First-principles data

With DFT-PBE, we obtain for Nb4C3N (space group Pm-3m) a DOS within ~0.2 eV of E$_{F}$ of 0.367 states/eV per atom.

With DFT-PBEsol, we obtain for Ta$_{3}$Nb$_{3}$C$_{2}$N$_{4}$ (space group No. 164) a DOS within ~0.4 eV of E$_{F}$ of 0.408 states/eV per atom.